Calculated properties

| Formula | Space group | Theory | Remark | Formation enthalpy [eV/atom] |
|---|---|---|---|---|
| NbTi3N4 | Pmmm | MS-PBEl | doubtful: it includes the strain energy of another functional's geometry | -1.48 |
| Lu2AsTe | R-3m | PBEsol | - | -1.38 |